[DFT-PBE] triclinic ordered Ge0.5Si0.5O2 in P1, No. 1, P1 order with 25% unlike pairs (remark: doubtful: the cells may differ in a second way, such as a distortion that only some of them made, so their differences needn't come from the stated change): volume per atom = 16.3 A^3/atom
[SevenNet-l3i5 (machine-learned potential)] cubic ordered Ba0.5Sr0.5RuO3 in Fm-3m, No. 225: volume per atom = 13.1 A^3/atom
[PBE+U] tetragonal ordered Hf0.5Zr0.5O2 in P-4m2, No. 115: volume per atom = 11.4 A^3/atom
[DFT-PBE] Ge2HfSnO6 in P4/mmm: volume per atom = 13.5 A^3/atom